Simulation summary

Task: estimate the rev-vdW-DF2//r2SCAN+rVV10 result for the reaction O-H* + Ge2H6 → O-GeH3* + GeH4 (first ligand exchange; GeH3 = germyl) on hydroxylated α-Al2O3(0001), with 15.3 bridging OH per nm² (1.37 nm² cell) (remark: not checked against measurements).
Answer: adsorption energy E_ads of the reactant (negative = exothermic) -0.36 eV, reaction energy from separated reactants to separated products 0.24 eV, reaction energy from separated reactants to separated products at the most favorable site found 0.00 eV, energy of the adsorbed products relative to the separated reactants, prior to desorption -0.04 eV and energy change on desorption of the product molecule (adsorbed → gas) 0.28 eV